First-principles data

DFT (r2SCAN) run on palladium arsenide PdAs2 [Pa-3, #205] finished: density = 7.77 g/cm³, energy above competing phases = -102 meV/atom, cohesive energy = 3.63 eV/atom, states at Fermi level = 0.15 per eV per atom; vs measured: density 7.9 g/cm³
r2SCAN+rVV10 run on GaInO3 II finished: density = 6.76 g/cm³, energy above competing phases = -5 meV/atom, cohesive energy = 4.88 eV/atom
DFT (r2SCAN) run on Bi2GeO5 [Cmc21, #36] finished: density = 8.08 g/cm³, energy above competing phases = 8 meV/atom, cohesive energy = 4.36 eV/atom
DFT (r2SCAN) run on SmGa2Al2 intermetallic [I4/mmm, #139] finished: density = 5.93 g/cm³, energy above competing phases = 9 meV/atom, states at Fermi level = 0.40 per eV per atom
DFT (r2SCAN) run on Nb2Sn5 [P-1] finished: density = 8.00 g/cm³, energy above competing phases = 56 meV/atom, cohesive energy = 4.21 eV/atom, states at Fermi level = 0.47 per eV per atom
r2SCAN+rVV10 run on lead tin fluoride PbSnF8 [Cmmm, #65] finished: density = 5.93 g/cm³, cohesive energy = 3.74 eV/atom
DFT (r2SCAN) run on IrSbTe [P213] finished: density = 10.94 g/cm³, energy above competing phases = -89 meV/atom, cohesive energy = 4.46 eV/atom; vs measured: density 11.2 g/cm³ (pyrite type, 298 K, ordered, X-ray density)
r2SCAN+rVV10 run on La2BaO2F4 [P-3m1, #164] finished: density = 5.73 g/cm³, energy above competing phases = 22 meV/atom, cohesive energy = 6.40 eV/atom